First-principles data

Calculations on Cr2TiO5 in Cmcm, No. 63 with r²SCAN+U yield a net magnetic moment μ of 0.75 Bohr magnetons per atom.

Calculations on FeAl2Br8 in C2/m, No. 12 with r²SCAN+U+rVV10 yield a net magnetic moment μ of 0.00 Bohr magnetons per atom.

With DFT-r2SCAN, we obtain for Ba4InIr3O12 in C2/m a net magnetic moment μ of 0.00 Bohr magnetons per atom.

With DFT-r2SCAN, we obtain for AgHg2TcF6 in P2/m, No. 10 a net magnetic moment μ of 0.28 Bohr magnetons per atom.

With DFT-r2SCAN, we obtain for Ca2Ni2Sn in Cmmm, No. 65 a net magnetic moment μ of 0.00 Bohr magnetons per atom.

With DFT-r2SCAN, we obtain for Co5Rh in Cmmm a net magnetic moment μ of 1.75 Bohr magnetons per atom.

With DFT-r2SCAN, we obtain for NiRu2Ir2 in C2/c, No. 15 a net magnetic moment μ of 0.16 Bohr magnetons per atom.

Calculations on CuGaF5 in Immm, No. 71 with DFT-r2SCAN yield a net magnetic moment μ of 0.00 Bohr magnetons per atom.

With r²SCAN+U, we obtain for manganese(III) oxide in Pbca, No. 61 a net magnetic moment μ of 1.60 Bohr magnetons per atom.

Calculations on CrMnAl in I4mm, No. 107 with DFT-r2SCAN yield a net magnetic moment μ of 0.00 Bohr magnetons per atom.

Calculations on PuBrF2 in Cmcm, No. 63 with DFT-r2SCAN yield a net magnetic moment μ of 1.25 Bohr magnetons per atom.

Calculations on FeNi3Zn in C2/m, No. 12 with DFT-r2SCAN yield a net magnetic moment μ of 0.91 Bohr magnetons per atom.